Q: What does r2SCAN+rVV10 give for the reaction Si-N + HF → Si-F + H-N of one molecule with one Si-N bond in amorphous SiOCN with 11% H (modelled as Si40O40N18C10H14) (at one 1.72 Å bond picked as typical, with the attacked Si bonded to 2 O and 2 N, and the leaving N to 3 Si at angles of 122° and 127° to the bond) (remark: this method missed its lab check on reaction energies; the glass is a bond-switching model; the attacked bond doesn't fully break)?
A: The reaction energy (from the free gas and the empty glass, negative if favourable) is 0.36 eV.

Task: estimate the LAK ΔSCF on r2SCAN geometries result for a Zn atom (neighbours O at 1.92, 1.97 and 2.00 Å; H at 1.65 Å; nearest metal Zn at 2.78 Å; 1.65 Å from the defect) at an O vacancy holding two H (charge 0; as two H on metals; the missing O was bonded to 1 Ga and 2 Zn; nearest metals Ga at 1.8 Å, Zn at 2.0 Å, Zn at 2.8 Å, In at 2.9 Å and Ga at 3.7 Å) in amorphous InGaZnO4 of low density (4.75 g/cm³) (remark: not checked against measurements; a learned potential made the glass).
Answer: core-level Zn 2p binding-energy shift (relative to its element's mean in the defect-free film) 0.15 eV

Q: What does PBEsol ΔSCF on r2SCAN+rVV10 geometries give for an I atom (bonded to C, and to 2 Cu of the surface) of intact adsorbed EtI on bare Cu(111) (coverage 1.14 per nm²) (remark: its lab check passed, but had no case like this)?
A: The core-level I 3d5/2 binding energy (from the Fermi level, calibrated to one measured line) is 620.41 eV.

Task: estimate the PBEsol at r2SCAN's lattice result for C_Si in alpha-quartz silica (charge 0, C2 symmetry, local vibrational mode: the 2nd highest of 6, in a phonon gap) (remark: its lab check passed, but had no case like this).
Answer: harmonic wavenumber 996 cm-1